tetragonal HfTi6N7 (hafnium titanium nitride) (I4/mmm, No. 139), +2% equibiaxial strain in (001) / r2SCAN meta-GGA / strain along the (001) plane normal: -0.891 %
monoclinic NaKH2S2 (Pm, No. 6), -1% equibiaxial strain in (001) / GGA-PBE / strain along the (001) plane normal: 0.513 %
tetragonal Ti-Mo-Ru-Co compound Ti3MoRuCo (P4mm, No. 99), +0.5% equibiaxial strain in (001) / GGA-PBE / strain along the (001) plane normal: -0.341 %
In2AlSb3 (I-4m2), +0.5% biaxial strain in the (001) plane / r2SCAN meta-GGA / strain along the (001) plane normal: -0.525 %